Calculated properties

Compound, Symmetry, Case, Method, Remark, Result
Ag₂CuAsTe₄, I4̄, -, MS2, -, DOS near EF (about ±0.2 eV) 0.236 states/eV per atom
Au4In7Cu, P-43m, -, r²SCAN, -, cell volume per atom 23 Å³/atom
Fr₂NbSeI₅, I4mm, on the lattice of Fr2NbSeBr5, revM06, -, theoretical smallest direct gap 2.983 eV
SrOs2O6, P-31m, +0.5% biaxial strain in the (0001) plane, r²SCAN, -, theoretical band-gap energy 0.0 eV
ordered Co₂NiAl₂.₅In₀.₅, I4/mmm, -, PBEsol, -, polycrystalline longitudinal sound velocity 6.381 km/s; transverse elastic wave velocity in the polycrystal 3.358 km/s; θD^el 488.3 K
Sr2PbS4, P21/m, on the lattice of Sr2GeS4, r²SCAN, doubtful, average electronic part of the relative permittivity 5.766; static refractive index n(0) averaged over directions 2.401
argon, Pm3̄n, -, HSE06+D3, without LO-TO splitting, top zone-centre optical mode 87 cm^-1
Ag2Au2SnSb, P4mm, -, HSE06, -, theoretical band-gap energy 0.0 eV
GdOH, P4/nmm, -, PBEsol+SOC, -, net spin moment 2.3 μ_B/atom
LiVCoAl, F4̄3m, -2.4% biaxial strain in the (001) plane, vdW-DF-cx, -, minimum optical phonon frequency ω_min at the Γ point (imaginary modes negative) 239.1 cm^-1
wurtzite magnesium telluride, -, -, AM05, without LO-TO splitting, top zone-centre optical mode 257 cm^-1
YScHf, I4mm, -, optB88-vdW, -, DOS near EF (about ±0.2 eV) 1.540 states/eV per atom; mean Fermi speed 2.281 10⁵ m/s
VMo₄, R3̄m, -, BLYP, -, DOS near EF (about ±0.2 eV) 0.558 states/eV per atom
YCoH₆, R3̄m, -, rVV10, -, c13 42.25 GPa; c33 137.8 GPa; c44 39.94 GPa; Poisson's ratio (Voigt–Reuss–Hill average) 0.245; polycrystalline longitudinal sound velocity 5.960 km/s; transverse elastic wave velocity in the polycrystal 3.465 km/s
TiMg₂, P6/mmm, -, BEEF-vdW, -, B0 57 GPa
Co₃Si, Pm3̄m, -, AM05, -, minimum optical phonon frequency ω_min at the Γ point (imaginary modes negative) 202.0 cm^-1
La₆Al₂O, Fm3̄m, +1.5% uniaxial strain along [110], PBEsol, -, DOS near EF (about ±0.2 eV) 1.056 states/eV per atom; E_strain 1.211 meV atom⁻¹; longitudinal stress in uniaxial tension (+) or compression (−) 0.941 GPa
ordered Ba₀.₅Sr₀.₅PtGaSn₂, Amm2, -, r²SCAN, -, theoretical band-gap energy 0.0 eV
Pt₃Sn₂Pb, R32, -, r²SCAN, -, minimum optical phonon frequency ω_min at the Γ point (imaginary modes negative) 55.03 cm^-1
Na₂ScO₆Cl, R3̄, -, SOGGA, -, cell volume per atom 10 Å³/atom
RbScTe2, P-3m1, -, r²SCAN, -, heat of formation -1.5 eV atom⁻¹
Ta2W4Nb, R-3m, -, HSE06, -, DOS near EF (about ±0.2 eV) 0.556 states/eV per atom; Voigt–Reuss–Hill shear modulus 76.99 GPa; modulus of elasticity (Hill average) 210.8 GPa; c11 363.8 GPa; c12 227.8 GPa; c13 218.2 GPa
K₂AcSbSe₄, P2/m, on the lattice of K2AcSbTe4, r²SCAN, -, theoretical smallest direct gap 1.448 eV
H₂AlCoO₄, Cm, -, rVV10, -, heat of formation -1.8 eV atom⁻¹
In₂Ga₄AlSb₇, Imm2, -, PET-OMAD-S+D3(BJ) (machine-learned potential), -, minimum optical phonon frequency ω_min at the Γ point (imaginary modes negative) 31.18 cm^-1
Ta₃Nb₄, I4/mmm, -0.8% biaxial strain in the (001) plane, r²SCAN, -, DOS near EF (about ±0.2 eV) 1.413 states/eV per atom; E_strain 1.827 meV atom⁻¹; mean in-plane stress (negative in compression) -1.754 GPa
NaBC, P6₃/mmc, "+3% biaxial strain in the (0001) plane, other dimensions held", PBEsol, -, E_strain 27.83 meV atom⁻¹; mean in-plane stress (negative in compression) 14.81 GPa
Mg₃Zn₂Ag₃, P6̄2m, -, PBEsol, -, B0 63 GPa
Mg3Zn2O5, R-3m, -1.6% biaxial strain in the (0001) plane, GAM, -, cell volume per atom 10 Å³/atom
Fe₃Ni₅, P2/m, -, LDA, -, net spin moment 1.3 μ_B/atom
C2H3AgClN, P21/m, -, PBEsol+D3, -, cell volume per atom 12 Å³/atom
Cs2CdGeCl6, Fm-3m, -, PET-MAD-S 1.6 (machine-learned potential), -, B0 31 GPa